[BEEF-vdW on rev-vdW-DF2 geometries] (001) face of bare monoclinic HfO2, ordered monolayer of the sulfonic acid C12H26O3S (R-SO3H → RSO3* + H*, R = dodecyl, H* on a surface anion) (remark: not checked against measurements; a small difference, which magnifies errors; at one density or more, includes a rearrangement of the surface): ΔE per added molecule (2.53 → 3.79 molecules/nm², ΔE < 0 favorable) = -2.4 eV
[r2SCAN-D4//ωB97X-D3(BJ)] gaseous Bi(OH)3, name: trihydroxobismuth (remark: not checked against measurements): vertical IP = 9.97 eV, adiabatic ionization energy = 9.63 eV, adiabatic electron affinity E_ea = 0.65 eV, vertical detachment energy of the anion = 2.13 eV
[r2SCAN+rVV10 on rescaled rev-vdW-DF2 geometries] Pd(100) with one Pd atom 1.9 Å below the surface replaced by Mg (remark: the same calculation in rev-vdW-DF2 missed its lab check on pure metals): E_sub (Mg replacing Pd, solid Mg and Pd as references) = -2.26 eV, solute segregation energy (zero at the corresponding site 3.9 Å deep, negative where this site is more stable) = -0.12 eV
[scalar-relativistic r2SCAN] an isolated pair of neutral C and Br atoms, lowest electronic state found: highest occupied molecular orbital (HOMO) energy at r = 0.125 Å = -3.34 eV, highest occupied molecular orbital (HOMO) energy at r = 0.15 Å = -3.29 eV, highest occupied molecular orbital (HOMO) energy at r = 0.2 Å = -3.22 eV, highest occupied molecular orbital (HOMO) energy at r = 0.25 Å = -3.22 eV, highest occupied molecular orbital (HOMO) energy at r = 0.3 Å = -3.00 eV, highest occupied molecular orbital (HOMO) energy at r = 0.35 Å = -3.26 eV
[ωB97M-V/C-PCM//B3LYP-D4] the aqueous cleavage of the Ge-O bond of GeH2(GeH3)-OH (a cluster model of germanium) by HF with H3O⁺, 3 further explicit waters, etchant at 1 mol/L, its parts already together, associative path (remark: this method missed its lab check; rough, as its top isn't a saddle): ΔG‡ at 25 °C (maximum rise in G from the reactants or any prior minimum) = 28.0 kJ mol⁻¹, common logarithm of the transition-state theory (TST) rate per bond per second with 1 molar pre-associated etchant at 25 °C = 7.9
[hybrid DFT (HSE06)] monoclinic ordered In0.125Al0.875N in Cm, monoclinic, As in an interstitial position, ordered alloy, chemical potentials referenced to the elemental phases (remark: a lower state may be missing; not converged with the cell's size; not checked against measurements): defect formation energy at the valence band maximum (q = -1) = 10.33 eV
[r2SCAN on r2SCAN+rVV10 geometries] clean NiAl(110), surface Ni atom (bonded to 6 Al and 3 Ni, and to C of the adsorbate; 0.1 Å below the adsorbate-free surface's top heavy atom; one of 2 alike) beside reacted CF (split into C (on Al and Ni) and F (on Al)), surface coverage 1.08 nm⁻² (remark: other products may be lower): Bader atomic charge q(Ni) in the electronic ground state = -1.07 e, net Bader charge of the core-ionized nickel atom, core-hole charge included = -0.52 e
[HSE06-D3(BJ)//r2SCAN+rVV10] Si(100)-(2×1), with one H on each dimer atom, reaction Si-H* + MoOCl4 → Si-(MoOCl4·H)*, 1.18 nm² cell (remark: r2SCAN+rVV10 missed its lab check on barriers; an electron probably moves on adsorption; its electronic state is in doubt): surface reaction barrier starting from the adsorbed state = 0.62 eV
[rev-vdW-DF2 on r2SCAN+rVV10 geometries] borophosphosilicate glass (BPSG) with 3 B and 2 P atoms per 14 Si atoms (Si28B6P4O75 cell), reaction B-O + NH3 → B-NH2 + H-O of one molecule with one B-O bond, one representative bond, r = 1.37 Å, attacked atom B (neighbors O ×3), leaving atom O (neighbors B ×1, Si ×1, bond angle 138°) (remark: the same calculation in r2SCAN+rVV10 missed its lab check on reaction energies; the glass is a bond-switching model): ΔE_rxn (vs. free molecule + empty glass, negative = favourable) = 0.33 eV
[hybrid DFT (HSE06)] 3C-silicon carbide, N–vacancy defect pair (N_C–v_C), global-minimum configuration found for each charge state (remark: a charge isn't stable at this strain; not checked against measurements): defect level (+1/0) above E_v with -2% biaxial strain in the (001) plane, in the energetically preferred orientation = 2.462 eV, defect level (+1/0) above E_v with +2% biaxial strain in the (001) plane, in the energetically preferred orientation = 1.906 eV
[harmonic transition-state theory on RPBE//rev-vdW-DF2] reaction TiCl4* → TiCl3* + Cl* on Si-terminated C54-TiSi2(111) precovered with 5.9 Cl per nm², A = 1.36 nm² (remark: the surface itself rearranges; the layer rearranges into a higher form than its reference, and a lower one may exist; may be too fast, as any rise to the separated fragments isn't counted; the reactant is unbound in this method, so this means little): 200 °C forward rate constant, log10(k/s⁻¹) = 8.2, 300 °C forward rate constant, log10(k/s⁻¹) = 9.0, 400 °C forward rate constant, log10(k/s⁻¹) = 9.6
[DFT-PBEsol] wurtzite AlN with Ca on 8.33% of the cation sites and Hf on 8.33% of the cation sites, (0001) film at +2% biaxial strain, one quasi-random Al40Ca4Hf4N48 cell (remark: not checked against measurements): c-axis longitudinal acoustic velocity with piezoelectric stiffening = 8.24 km s⁻¹
[CCSD(T)//ωB97X-D3(BJ)] gas-phase dissociation SiCl2(PMe3) → SiCl2 + PMe3 (remark: not checked against measurements): BDE at 0 K = 1.06 eV
[ωB97X-D3(BJ)] ligand redistribution MoF5(g) + BH3(g) → MoHF4(g) + BH2F(g): newly formed Mo–H bond distance in product 1 = 1.65 angstrom, Mayer bond order between the newly bonded Mo and H atoms in the first product = 0.97, first product's Hirshfeld charge on molybdenum = 0.96 e, interatomic distance R(B-F) of the newly created bond in the second product = 1.32 angstrom, Mayer bond order between the newly bonded B and F atoms in the second product = 1.21, partial atomic charge of boron in the second product (Hirshfeld method) = 0.26 e
[r2SCAN+rVV10] tetragonal (P42/nmc) Hf0.5Zr0.5O2 with Ti on 12.5% of the cation sites, clamped to the polar phase's (001) plane at +2% biaxial strain, in its own lowest orientation, one quasi-random Hf14Zr14Ti4O64 cell (remark: this method missed its lab check; the tetragonal cell is distorted, and is tetragonal only on average): average clamped static dielectric constant = 36.6, out-of-plane static permittivity at fixed strain, fourfold axis in plane = 42.2, lowest principal static κ at fixed strain = 19.0, median principal value of the static relative permittivity tensor, constant strain = 41.5, largest principal static dielectric constant at fixed strain = 49.3
[optB88-vdW//rev-vdW-DF2] reaction Al(hfac)I* → Al(hfac)* + I* on Al-terminated θ-CuAl2(001), hfac: hexafluoroacetylacetonate (remark: the same calculation in rev-vdW-DF2 missed its lab check; the top lies below the separated reactants or products): intrinsic activation energy of the surface step, from the adsorbed reactant = 0.72 eV
[r2SCAN+rVV10] Au_4 on clean ZrN(100), most favorable lying-down configuration: minimum Au-Au interatomic distance in the cluster = 2.90 angstrom, distance to the nearest surface Zr atom = 2.78 angstrom, Σq_Bader over the cluster atoms = -2.40 e, Σm_Hirshfeld over the cluster atoms (spin only) = 0.0 Bohr magnetons, cluster–substrate binding energy excluding the relaxation of the detached cluster (positive = bound) = 9.32 eV
[LAK on r2SCAN geometries] hexagonal GaN (P63mc) with Si substituting for 6.25% of the Ga atoms (2.7×10²¹ cm⁻³), periodic neutral impurities, r2SCAN lattice of the undoped host, spin-orbit coupling neglected (remark: the same calculation in HSE06 missed its lab check): calculated ΔE_g (undoped host, same electron density, jellium background) = -0.051 eV, absorption-edge blueshift for the pristine host with as many added electrons and a uniform compensating background = 2.135 eV, Drude effective mass of the pure host with as many conduction electrons on a homogeneous positive background = 0.625 m₀, bare plasma energy of the jellium-doped host at the same electron density = 2.46 eV
[a collision-limit estimate on ωB97M(2)//PBE0-D3(BJ)] gas-phase reaction InMe2(Me-amd) → InMe(Me-amd) + Me, Me-amd: N,N'-dimethylacetamidinato (remark: not checked against measurements): upper bound on log10(k∞/s⁻¹) at 200 °C = -12.1, upper bound on log10(k∞/s⁻¹) at 300 °C = -6.7, upper bound on log10(k∞/s⁻¹) at 400 °C = -3.0
[DFT (r2SCAN)] Mg-Zr co-doped wurtzite Al0.75Sc0.25N with 4.17% Mg and 4.17% Zr on the cation sites, stress-free, Al32Sc12Zr2Mg2N48 SQS supercell, one configuration, monodomain (remark: not checked against measurements): e33 = 2.32 C/m², e31 = -0.69 C/m², e15 = -0.27 C/m², e31,f piezoelectric coefficient of a substrate-clamped film = -2.00 C/m²
[ωB97M-V//ωB97X-D3(BJ)] NH2⁺ + MgBr + 2e⁻ fragmentation channel of gas-phase MgBr(NH2) under electron impact (remark: not checked against measurements): E_th (thermochemical, 0 K) = 14.70 eV
[r2SCAN+rVV10//rev-vdW-DF2] H atom transfer from adsorbed CH3C(CH2)OH to the Al-terminated RuAl(100) surface, leaving CH3C(CH)OH* (remark: not checked against measurements): reaction energy for separately adsorbed reactants and products = 0.40 eV
[ωB97X-D3(BJ)] gaseous Ta(NtBu)H3⁻, doublet, anion of: (tert-butylimido)trihydridotantalum: r(Ta-N) = 1.795 angstrom, center-to-ligand d_min(Ta–H) = 1.839 angstrom, longest centre–ligand distance r_max(Ta–H) = 1.891 angstrom, smallest H–Ta–H bond angle = 90 deg, ∠(H–Ta–H)_max = 118 deg, θ_min(H–Ta–N) = 107 deg
[r2SCAN with half a core hole] amorphous In-Ga-Zn oxide (In:Ga:Zn = 3:1:1), O atom (of a hydroxyl; neighbours Ga at 2.04 Å (which has 5 O), In at 2.28 Å (5 O), In at 2.34 Å (6 O); H at 0.979 Å; 0.98 Å from the defect) at interstitial H (charge +1; as a hydroxyl; nearest metals Ga at 2.5 Å, Zn at 2.6 Å, In at 2.7 Å, In at 2.9 Å and In at 3.1 Å), 1 eV broadening, energy scale calibrated to ZnO's measured peak (remark: not checked against measurements; a learned potential made the glass): absolute height of the 1st of 2 peaks in the oxygen K-edge absorption spectrum = 1.03 Mb, O K-edge XAS intensity at the top of peak 2 of 2 (as a cross section) = 1.22 Mb